Within PBEsol on rescaled r2SCAN geometries, cleavage fracture on a (111) plane decorated with Hf_Cu substitutional defects in cubic Cu (Fm-3m) (Hf coverage 4.52 atoms nm⁻² or 1 per 4 primitive 1×1 cells, no net cell charge, cleavage through a 2.06 Å interlayer gap) (remark: the same calculation in r2SCAN missed its lab check) is found to have a segregation energy per Hf atom from the bulk to the relaxed fracture surface (negative for an embrittler) of -0.47 eV and a relaxed (W_sep − W_sep,pure)/W_sep,pure of -10.4 %.

Cleavage fracture on a (111) plane decorated with Hf_Al substitutional defects in cubic Al (Fm-3m) (Hf coverage 3.63 atoms nm⁻² or 1 per 4 primitive 1×1 cells, no net cell charge, cleavage through a 2.30 Å interlayer gap) was studied in PBEsol on rescaled r2SCAN geometries (remark: the same calculation in r2SCAN missed its lab check), where its segregation energy per Hf atom from the bulk to the relaxed fracture surface (negative for an embrittler) equals 0.41 eV and its relaxed (W_sep − W_sep,pure)/W_sep,pure equals 11.9 %.